Computed values

formula  space group  method  elastic-constant Debye temperature T$_{D}$ [K]
NiInGe  #216  optPBE-vdW  238.3